First-principles data

Calculations on the Σ33 (714)[11-2] STGB in CsCl-type NiAl with PBEsol (remark: not checked against measurements) yield a work of separation (W_sep) of 3.18 J/m2.

With HSE06, we obtain for a C vacancy near the interface of SiO2 on 4H-SiC(11-20) (4H-SiC side of interface 1, depth 3.8 Å, site with 4 Si neighbors) (remark: one site in one model; a metastable level; this method missed its lab check) a trap energy E_T − E_V for the 0/-1 transition, with E_V of 4H-SiC of 2.83 eV, a depth of the 0/-1 charge transition level below the conduction band edge of 4H-SiC of 0.30 eV, a trap energy E_T − E_V for the 0/-1 transition, with respect to the a-SiO₂ valence band of 5.22 eV, a conduction band minimum of amorphous SiO₂ minus the (0/-1) charge transition level of 2.25 eV, a trap energy E_T − E_V for the -1/-2 transition, with E_V of 4H-SiC of 2.83 eV and a depth of the -1/-2 charge transition level below the conduction band edge of 4H-SiC of 0.31 eV.

With B2GP-PLYP-D3(BJ)//ωB97X-D3(BJ), we obtain for the gas-phase dissociative ionization e⁻ + RhCp(NCMe) → Rh(NCMe)⁺ (rearranged) + Cp + 2 e⁻ (NCMe: acetonitrile) (remark: not checked against measurements) a 0 K thermochemical threshold energy of 9.40 eV.

Calculations on a substitutional P impurity at the Ge site (P_Ge) in tetragonal GeSi₃ [P-4m2, No. 115] (alloy with an ordered atomic arrangement) with HSE06 + a hydrogenic model with r2SCAN's band mass (remark: this method missed its lab check) yield a trap level E_t − E_v (+/0) of 0.90 eV and a trap depth E_c − E_t (+/0) of 0.03 eV.

Calculations on a foreign Si atom on the (0001) crystal face of hexagonal Ru [P6₃/mmc, No. 194] (unreconstructed vicinal (01-19), alternating A/B steps, avg. terrace width 10.5 Å, substitution site: top-layer Ru at base of close-packed A step (square microfacet), 1 Si/8.1 Å of step) with PBEsol yield a Δz above the unrelaxed step-edge atoms of -2.10 Å, a lateral distance from the unrelaxed step edge (positive towards the lower terrace) of 1.57 Å and a shortest Si-Ru interatomic distance of 2.55 Å.

Calculations on boron-doped wurtzite Al₀.₆₇Sc₀.₃₃N (8.33% of cation sites) ((0001) film, biaxial strain ε = +2%, one Al₂₈Sc₁₆B₄N₄₈ quasirandom cell, no domain walls) with LDA (remark: not checked against measurements) yield a stress-form piezoelectric constant (e33) of 3.60 C/m², a stress-form piezoelectric constant (e31) of -0.81 C/m², a stress-form piezoelectric constant (e15) of -0.14 C/m² and an effective piezoelectric stress coefficient e31,f of a clamped film of -4.17 C/m².

With r2SCAN + T-matrix and Boltzmann transport, we obtain for a substitutional La impurity at the C site (La_C) in 4H-SiC (4H phase, La displaced from the C h site on relaxation, -1 charge state, 1×10²⁰ defects per cm³, without scattering by free carriers, isotropic average) (remark: this method missed its lab check on dopants that give free carriers; the defect's scattering is probably a little low) a suppression of the phonon thermal conductivity at 300 K of 74 % and an extra thermal resistivity at T = 300 K of 6.5 m K/kW.

Calculations on the gas-phase reaction ZrMe(NMe2)3 → ZrMe(NMe2)2 + NMe2 with CCSD(T)//PBE0-D3(BJ) (remark: not checked against measurements) yield a bond dissociation energy at 298 K (as an enthalpy) of 385.4 kJ mol⁻¹.